Crystal  Symmetry  Case  Functional  Result
Ca3Ge2 (calcium germanide)  R-3, rhombohedral  (11-20) surface  DFT-r2SCAN  surface energy σ 0.76 J/m^2
Bi5Sb3O16  P-1  -  DFT-HSE06  magnetic moment per atom 0.00 μB per atom
Po1 Se3 Zn4 (102) surface  I-42m, tetragonal  -  DFT-r2SCAN  ionization energy 5.59 eV
AlMo3Si2ON8H3  Cm  (010) surface  r2SCAN+rVV10  surface energy σ 3.37 J/m^2
KMo2O5  P-1  -  r2SCANh  calculated band gap 0.00 eV
NaYZn(SO4)3  R3c  -  DFT-r2SCAN  volume 14.3 Å³ per atom
In2Cr3O12 (indium chromium oxide)  P213, cubic  (100) surface, non-spin-polarized  DFT-r2SCAN  ionization energy 7.54 eV
Sr5Ru8O24(O2)2  P-1  -  DFT-r2SCAN  crystal density 4.87 g/cm³; energy above the convex hull of competing phases 34 meV per atom; E_coh 4.98 eV atom⁻¹
AlF4 (aluminum fluoride)  I41/amd, tetragonal  -  DFT-HSE06  calculated smallest direct gap 7.07 eV
ScIr2Si2 (scandium iridium silicide)  I4/mmm, tetragonal  (103) surface  DFT-r2SCAN  workfunction 4.65 eV
ThPd3  Pm-3m  (111) surface, sites: 2  RPA, on RPBE's structures  adsorption energy of CO in the random phase approximation -0.52 eV
Cs3KSn4P4 (cesium potassium tin phosphide)  P63mc, hexagonal  (10-10) surface  DFT-r2SCAN  surface energy σ 0.38 J/m^2
Fe3Co14Ni6B6 (iron cobalt nickel boride)  R-3m, rhombohedral  -  DFT-r2SCAN  B_0 237 GPa
C6 Ca1 Cu1 Na1 Si1  P3m1, trigonal  -  DFT-r2SCAN  magnetic moment per atom 0.00 μB per atom
Y2ZnF8  I-4  -  DFT-r2SCAN  volume 14.0 Å³ per atom
NaZr2CH2  P-3m1, trigonal  -  r2SCAN+rVV10  volume 13.9 Å³ per atom